Calculations on an O atom (bonded to 2 In and 1 Ga; 2.18 Å from the defect) at an O vacancy holding one H (charge -1; as H on metal; the missing O was bonded to 1 In and 3 Ga; nearest metals In at 1.5 Å, Ga at 1.7 Å, Ga at 2.1 Å, Ga at 2.7 Å and Ga at 3.0 Å) in a-InGaO (In:Ga = 1:1) with DFT-r2SCAN (remark: not checked against measurements; a learned potential made the glass; metals trap two of the electrons, and in HSE06 such forms are almost never as stable as charge +1; includes a lasting rearrangement of the glass; without the cell's charged background, about 0.2 eV higher per unit of positive charge; with the core hole its sign may differ) yield an O 1s binding energy shift without final-state effects, relative to the O average in the defect-free film of -0.47 eV and an O 1s BE shift (initial state only, same atom, defective minus pristine) of -0.18 eV.
With DFT-r2SCAN, we obtain for an O atom (bonded to 4 Zn; 2.82 Å from the defect) at an O vacancy holding two H (charge +2; as one H on metal and a hydroxyl; the missing O was bonded to 1 Ga and 3 Zn; nearest metals Ga at 1.7 Å, Zn at 2.1 Å, Zn at 2.3 Å, Zn at 2.9 Å and Ga at 3.4 Å) in amorphous Ga-Zn oxide (Ga:Zn = 1:2) (remark: not checked against measurements; a learned potential made the glass; without the cell's charged background, about 0.2 eV higher per unit of positive charge; with the core hole its sign may differ) an O 1s binding energy shift without final-state effects, relative to the O average in the defect-free film of 0.08 eV and an O 1s BE shift (initial state only, same atom, defective minus pristine) of 0.23 eV.
Calculations on an O atom (neighbours In at 2.16 Å (which has 5 O), In at 2.18 Å (5 O), Zn at 2.22 Å (5 O), In at 2.29 Å (6 O); 2.15 Å from the defect) at an O vacancy (charge +2; the missing O was bonded to 2 In and 1 Zn; nearest metals Zn at 1.7 Å, In at 2.5 Å, In at 2.6 Å, In at 3.4 Å and In at 3.5 Å) in amorphous 10:1:1 indium-gallium-zinc oxide with DFT-r2SCAN (remark: not checked against measurements; a learned potential made the glass; without the cell's charged background, about 0.2 eV higher per unit of positive charge; with the core hole its sign may differ) yield an O 1s binding energy shift without final-state effects, relative to the O average in the defect-free film of 0.69 eV and an O 1s BE shift (initial state only, same atom, defective minus pristine) of 0.73 eV.
Calculations on an O atom (bonded to 1 In and 2 Zn; 1.56 Å from the defect) at interstitial H (charge -1; as a hydroxyl; nearest metals Zn at 2.2 Å, In at 2.4 Å, Zn at 2.4 Å, Zn at 2.7 Å and Zn at 3.0 Å) in amorphous In-Ga-Zn oxide (In:Ga:Zn = 1:1:2) with DFT-r2SCAN (remark: not checked against measurements; a learned potential made the glass; it may ionize in a larger cell; metals trap two of the electrons, and in HSE06 such forms are almost never as stable as charge +1; without the cell's charged background, about 0.2 eV higher per unit of positive charge; with the core hole its sign may differ) yield an O 1s binding energy shift without final-state effects, relative to the O average in the defect-free film of -0.64 eV and an O 1s BE shift (initial state only, same atom, defective minus pristine) of -0.09 eV.
Calculations on an O atom (bonded to 2 In and 1 Ga; 2.44 Å from the defect) at an O vacancy holding one H (charge -1; as H on metal; the missing O was bonded to 2 In, 1 Ga and 1 Zn; nearest metals In at 1.7 Å, Zn at 2.2 Å, Ga at 2.3 Å, In at 3.1 Å and Ga at 3.4 Å) in amorphous 2:3:1 indium-gallium-zinc oxide with DFT-r2SCAN (remark: not checked against measurements; a learned potential made the glass; it may ionize in a larger cell; metals trap two of the electrons, and in HSE06 such forms are almost never as stable as charge +1; without the cell's charged background, about 0.2 eV higher per unit of positive charge; with the core hole its sign may differ) yield an O 1s binding energy shift without final-state effects, relative to the O average in the defect-free film of -0.39 eV and an O 1s BE shift (initial state only, same atom, defective minus pristine) of -0.28 eV.
With DFT-r2SCAN, we obtain for an O atom (bonded to 2 In and 2 Zn; 2.97 Å from the defect) at an O vacancy (charge +2; the missing O was bonded to 4 Zn; nearest metals Zn at 2.2 Å, Zn at 2.2 Å, Zn at 2.3 Å, Zn at 2.6 Å and In at 2.9 Å) in a-InZnO (In:Zn = 1:5) (remark: not checked against measurements; a learned potential made the glass; without the cell's charged background, about 0.2 eV higher per unit of positive charge; with the core hole its sign may differ) an O 1s binding energy shift without final-state effects, relative to the O average in the defect-free film of 0.69 eV and an O 1s BE shift (initial state only, same atom, defective minus pristine) of 0.12 eV.
Calculations on an O atom (neighbours Zn at 2.02 Å (which has 3 O), Zn at 2.04 Å (4 O), In at 2.12 Å (5 O), In at 2.18 Å (5 O); 2.82 Å from the defect) at an O vacancy holding one H (charge +1; as H on metal; the missing O was bonded to 2 In and 2 Zn; nearest metals In at 1.9 Å, Zn at 2.0 Å, Zn at 2.4 Å, In at 2.6 Å and Ga at 3.5 Å) in amorphous 5:1:3 indium-gallium-zinc oxide with DFT-r2SCAN (remark: not checked against measurements; a learned potential made the glass; without the cell's charged background, about 0.2 eV higher per unit of positive charge; with the core hole its sign may differ) yield an O 1s binding energy shift without final-state effects, relative to the O average in the defect-free film of 0.50 eV and an O 1s BE shift (initial state only, same atom, defective minus pristine) of 0.57 eV.
With DFT-r2SCAN, we obtain for an O atom (bonded to 3 In and 1 Zn; 2.62 Å from the defect) at interstitial H (charge +1; as a hydroxyl; nearest metals Zn at 2.4 Å, Zn at 2.4 Å, In at 2.6 Å, Ga at 2.7 Å and In at 2.9 Å) in amorphous In-Ga-Zn oxide (In:Ga:Zn = 5:1:6) (remark: not checked against measurements; a learned potential made the glass; without the cell's charged background, about 0.2 eV higher per unit of positive charge; with the core hole its sign may differ) an O 1s binding energy shift without final-state effects, relative to the O average in the defect-free film of 0.19 eV and an O 1s BE shift (initial state only, same atom, defective minus pristine) of 0.00 eV.
Calculations on an O atom (of a hydroxyl; neighbours In at 2.07 Å (which has 6 O), In at 2.17 Å (5 O); H at 0.979 Å; 0.98 Å from the defect) at interstitial H (charge +1; as a hydroxyl; nearest metals In at 2.5 Å, In at 2.5 Å, In at 2.7 Å, Zn at 3.0 Å and In at 3.3 Å) in amorphous In-Ga-Zn oxide (In:Ga:Zn = 2:1:2) with DFT-r2SCAN (remark: not checked against measurements; a learned potential made the glass; without the cell's charged background, about 0.2 eV higher per unit of positive charge; with the core hole its sign may differ) yield an O 1s binding energy shift without final-state effects, relative to the O average in the defect-free film of 0.40 eV and an O 1s BE shift (initial state only, same atom, defective minus pristine) of 0.89 eV.
With DFT-r2SCAN, we obtain for an O atom (bonded to 2 In, 1 Ga and 1 Zn; 3.75 Å from the defect) at interstitial H (charge -1; as H on metal; nearest metals Zn at 1.7 Å, In at 1.8 Å, Zn at 2.7 Å, Zn at 2.8 Å and Zn at 3.0 Å) in amorphous In-Ga-Zn oxide (In:Ga:Zn = 2:1:3) (remark: not checked against measurements; a learned potential made the glass; usually not the lowest form at this charge; includes a lasting rearrangement of the glass; without the cell's charged background, about 0.2 eV higher per unit of positive charge; with the core hole its sign may differ) an O 1s binding energy shift without final-state effects, relative to the O average in the defect-free film of 0.15 eV and an O 1s BE shift (initial state only, same atom, defective minus pristine) of -0.21 eV.
Calculations on an O atom (bonded to 4 In; 3.56 Å from the defect) at an O vacancy holding two H (charge +2; as one H on metal and a hydroxyl; the missing O was bonded to 3 In; nearest metals In at 2.0 Å, In at 2.3 Å, In at 2.7 Å, Zn at 2.8 Å and In at 3.5 Å) in a-InZnO (In:Zn = 5:1) with DFT-r2SCAN (remark: not checked against measurements; a learned potential made the glass; without the cell's charged background, about 0.2 eV higher per unit of positive charge; with the core hole its sign may differ) yield an O 1s binding energy shift without final-state effects, relative to the O average in the defect-free film of 0.21 eV and an O 1s BE shift (initial state only, same atom, defective minus pristine) of 0.07 eV.
Calculations on an O atom (bonded to 3 Ga; 3.63 Å from the defect) at interstitial H (charge -1; as a hydroxyl; nearest metals Ga at 2.4 Å, Ga at 2.6 Å, Ga at 2.8 Å, Ga at 2.8 Å and Ga at 2.9 Å) in a-Ga₂O₃ with DFT-r2SCAN (remark: not checked against measurements; a learned potential made the glass; metals trap two of the electrons; without the cell's charged background, about 0.2 eV higher per unit of positive charge; with the core hole its sign may differ) yield an O 1s binding energy shift without final-state effects, relative to the O average in the defect-free film of 0.12 eV and an O 1s BE shift (initial state only, same atom, defective minus pristine) of 0.09 eV.